Simulation summary

Task: estimate the r2SCAN+rVV10 result for ZnCl2 on hydroxyl-covered wurtzite ZnO(0001), bridging OH density 5.6 nm⁻² (coverage 0.92 per nm², intact) (remark: the slab has an unscreened polarization field; a bond of the surface opens).
Answer: shortest bond length between an Cl atom of the adsorbate and an Zn atom of the surface 2.30 Å, shortest bond length between an Zn atom of the adsorbate and an O atom of the surface 1.95 Å and largest Δd(Zn-Cl) on adsorption 0.369 Å